- H_i near the a-Al₂O₃/a-In₃GaZn₂O₈ interface, on the a-Al₂O₃ side, 0.2 Å from interface 2, bonds: 1 O at charge +1, 1 Ga at charge -1: HSE06 (remark: one site in one model; one charge is only metastable; the H stays a proton, with its electrons on the stack's own atoms; this method missed its lab check) transition level above valence band of amorphous In3GaZn2O8 (+1/0) 4.82 eV, transition level below conduction band of amorphous In3GaZn2O8 (+1/0) -2.56 eV, transition level above valence band of amorphous Al2O3 (+1/0) 5.32 eV, transition level below conduction band of amorphous Al2O3 (+1/0) 0.12 eV
- O_i near the a-HfO₂/a-In₃GaZn₂O₈ interface, 5.8 Å into the amorphous In3GaZn2O8 from interface 2, bonded to 1 O at charge +2, bonded to 1 Ga + 2 In + 1 Zn at charge -2: TASK (remark: one site in one model; a metastable level in HSE06; the glass itself may hold the carrier; includes a wider rearrangement of the stack; the defect moves or rebonds away from this site; not converged with the cell's size; the same calculation in HSE06 missed its lab check) transition level above valence band of amorphous In3GaZn2O8 (+2/+1) 0.78 eV